compound; symmetry; case; functional; vacuum work function [eV]
TiPtZn2; #63; (041)-oriented surface; r²SCAN; 4.21
Ti6Ge5; #72; (001)-oriented surface; r²SCAN; 3.55
NiAs-type cobalt arsenide; -; (21-30)-oriented surface; r²SCAN; 4.94
Sc4Se3S; Cmmm; (201) surface; r²SCAN; 2.88
Nb2Mo; #139; (112)-oriented surface; r²SCAN; 3.80
RbTlS4; P4/nbm; (111) surface; r2SCAN+rVV10; 3.84
Pb5Bi4; #12; (112)-oriented surface; r2SCAN+rVV10; 4.04
Sc3HgN; Pm-3m; (210) surface; r2SCAN+rVV10; 3.09